Within ωB97M-V/SMD//B3LYP-D4, the fourth intermediate in the aqueous cleavage of the Si-N bond of Si(NH2)F2-NH2 (a cluster model of silicon nitride) by water (helped by H3PO4) (3 further explicit waters, etchant at 1 mol/L, associative path; at this point: adduct) is found to have a Si–N(leaving group) Wiberg bond index of 0.47, a net atomic charge of the silicon centre from intrinsic atomic orbitals of 1.89 e and a partial charge on the leaving nitrogen from intrinsic atomic orbital analysis of -0.76 e.